{"formula": "WMoSi4", "sg": "C2/m", "case": "(100) surface, 11.7 Å film", "xc": "GGA-PBEsol", "DOS within ~0.2 eV of EF [states/eV per atom]": 0.411}
{"formula": "B4N3P", "sg": "Cm", "case": "(010) surface, 6.8 Å film", "xc": "r²SCAN", "surface formation energy [J m-2]": 1.06}
{"formula": "WMo₂", "sg": "Fmmm, no. 69", "xc": "LDA", "DOS within ~0.2 eV of EF [states/eV per atom]": 0.571, "average Fermi velocity [10⁵ m/s]": 7.536}
{"formula": "CsCl-type ScAg", "xc": "r²SCAN", "DOS within ~0.4 eV of EF [states/eV per atom]": 0.836}
{"formula": "(010)-oriented Ta₂WMo₂ surface", "sg": "Cm, no. 8", "case": "9.1 Å slab", "xc": "GGA-PBE", "average distance from each atom to its closest neighbor [Å]": 2.697, "film thickness measured between the outermost atomic centers [Å]": 6.810, "minimum atomic pair distance r_min [Å]": 2.662}
{"formula": "Ga2AlP2As", "sg": "Cm", "case": "(010) surface, 3.9 Å film", "xc": "GGA-PBEsol", "surface formation energy [J m-2]": 0.69}
{"formula": "Pd₂TeSe₃", "sg": "P2₁, no. 4", "xc": "MACE-MPA-0 (machine-learned potential)", "transverse sound velocity vt of the polycrystalline aggregate [km s⁻¹]": 1.726, "θD^el [K]": 207.2}
{"formula": "In₂GaAl₃N₆", "sg": "Cm, no. 8", "case": "neutral N-site vacancy (VN) (next to 3 Al and 1 Ga), supercell size: 36 atoms", "xc": "revPBE+D3", "remark": "doubtful: the moment doesn't fit the electron count, so bands are partly filled on this k-mesh", "total spin magnetic moment of the cell [μ_B]": 0.850, "maximum local spin moment [μ_B]": 0.163}
{"formula": "(112̄0)-oriented MoN surface", "sg": "P6₃/mmc, no. 194", "case": "5.7 Å slab", "xc": "AM05", "DOS within ~0.2 eV of EF [states/eV per atom]": 0.571}
{"formula": "(001)-oriented NiWO₄ surface", "sg": "P2/c, no. 13", "case": "9.9 Å slab", "xc": "GGA-PBE", "average distance from each atom to its closest neighbor [Å]": 1.865, "film thickness measured between the outermost atomic centers [Å]": 9.238, "minimum atomic pair distance r_min [Å]": 1.785}
{"formula": "(001)-oriented YInN₂ surface", "sg": "I4₁/amd, no. 141", "case": "11.6 Å slab", "xc": "HSE", "remark": "doubtful: the step to a band edge, which was taken from another method's bands, may not hold here", "theoretical Eg^dir [eV]": 1.161}
{"formula": "(100)-oriented In₃Ga₂Sb₅ surface", "sg": "C2, no. 5", "case": "5.0 Å slab", "xc": "GGA-PBEsol", "average distance from each atom to its closest neighbor [Å]": 2.760, "film thickness measured between the outermost atomic centers [Å]": 3.183, "minimum atomic pair distance r_min [Å]": 2.687}
{"formula": "TiSn₂Si₃O₁₂", "sg": "P2, no. 3", "xc": "SevenNet-0+D3(BJ) (machine-learned potential)", "incompressibility [GPa]": 23}
{"formula": "Sc₂Se₃", "sg": "Pnma, no. 62", "xc": "GGA-PBE", "a [Å]": 10.61, "unit cell dimension b [Å]": 3.791, "cell parameter along the c axis [Å]": 10.60, "mass per unit volume [g/cm^3]": 5.091, "average distance from each atom to its closest neighbor [Å]": 2.760, "minimum atomic pair distance r_min [Å]": 2.750, "lab value": "Sc2Se3 (Sc2S3 type, orthorhombic, Fddd): density 4.55 g/cm³ (298 K)"}
{"formula": "Ag₂CuAl", "sg": "I4̄m2, no. 119", "xc": "GGA-PBEsol", "theoretical bandgap energy [eV]": 0.00}
{"formula": "(110)-oriented PtNi₃Al₄ surface", "sg": "P4/mmm, no. 123", "case": "8.2 Å slab", "xc": "LDA", "remark": "doubtful: it includes the strain energy of another functional's geometry", "surface formation energy [J m-2]": 1.91}